First-principles data

| Crystal | Case | Functional | Remark | Ru 3d5/2 core-level binding energy relative to EF (calibrated against one experimental peak) [eV] | Ruthenium 3d5/2 core-electron binding energy shift (ΔCEBE) from the same level in the substrate [eV] |
|---|---|---|---|---|---|
| pristine Ru(0001) | Ru atom (in C10H9Ru; bonded to 10 C) of the adsorbed product of the step RuCp2 → C10H9Ru* + H* (RuCp2 dissociates at a C-H bond of a ring), adsorption density 0.99 nm⁻² | RPBE ΔSCF on r²SCAN+rVV10 geometries | its lab check passed, but had no case like this; the product may have lower forms; less sure for a transition metal in a compound | 280.18 | 0.19 |